one-shot HSE06 on r2SCAN+rVV10 orbitals and geometries gives a free-standing (101) film of 6 cation layers cut from polar orthorhombic (Pmn21) HfO2 (indexed on a 3.4 × 5.1 × 3.8 Å cell, with 1 H2O taken up on each face per 26 Å² cell, faces named by its polarization as cut) (remark: not checked against measurements) a bulk energy difference ΔE, parent phase minus monoclinic (P21/c) phase of 136.2 meV per cation.